Computed values

1. AlF₃ (aluminum fluoride) in Fd3̄m: r2SCAN meta-GGA formation energy per atom -3.85 eV/atom; vs lab value: AlF3 (hexagonal, R-3c): formation enthalpy -1504.1 kJ/mol (298 K)
2. Ba₂GeO₁₂Sr₂Ti₃ in R3̄m: r2SCAN meta-GGA formation energy per atom -3.15 eV/atom
3. CuPaCl6 in P1, no spin: r2SCAN meta-GGA formation energy per atom -1.76 eV/atom
4. hexagonal osmium diboride: HSE06+D3 formation energy per atom -0.26 eV/atom
5. H₅La₂ in R3̄m: r2SCAN+rVV10 formation energy per atom -0.71 eV/atom
6. H₆HfRu₂Zr in Amm2: r2SCAN meta-GGA formation energy per atom -0.44 eV/atom
7. B₂KRh₂ in I4/mmm: r2SCAN meta-GGA formation energy per atom -0.32 eV/atom
8. CaCu₃Zn₂ in P6/mmm: DFT (PBEsol) formation energy per atom -0.19 eV/atom
9. SmSI in R-3m: vdW-DF-cx formation energy per atom -1.85 eV/atom
10. NbRh₆Zr in P6₃/mmc: r2SCAN meta-GGA formation energy per atom -0.65 eV/atom
11. CaGeLi in Pnma: r2SCAN meta-GGA formation energy per atom -0.53 eV/atom
12. YBr4O(ClO2) in Pc: r2SCAN meta-GGA formation energy per atom -0.90 eV/atom
13. F₈LiN₂NaW₂ in P4̄m2: DFT (PBE) formation energy per atom -2.24 eV/atom
14. InTiZr₂ in P4/mmm: DFT (PBE) formation energy per atom -0.19 eV/atom
15. Cd₉K₂Mg₈ in R3̄m: r2SCAN meta-GGA formation energy per atom -0.07 eV/atom
16. Ca2Tl6N in P-3m1: r2SCAN+rVV10 formation energy per atom -0.37 eV/atom
17. Na₄O₅W in P1̄: r2SCAN meta-GGA formation energy per atom -2.18 eV/atom
18. Nb4AlC3 in P63/mmc: r2SCAN meta-GGA formation energy per atom -0.65 eV/atom
19. BrClGe in Pmm2: optB86b-vdW formation energy per atom -0.64 eV/atom
20. F₆GeHg₃ in Cmmm: rev-vdW-DF2 formation energy per atom -1.73 eV/atom
21. AlRe in P4/nmm: r2SCAN+rVV10 formation energy per atom -0.34 eV/atom
22. NbSe₃ (niobium triselenide) in P2₁/m: r2SCAN meta-GGA formation energy per atom -0.75 eV/atom
23. Al₃C₃Mg₃N in P3m1: r2SCAN meta-GGA formation energy per atom -0.32 eV/atom
24. FMgNZn in R3̄m: r2SCAN meta-GGA formation energy per atom -1.57 eV/atom